cesium dititanate (space group R-3m) | r²SCAN+rVV10 | formation enthalpy: -2.85 eV atom⁻¹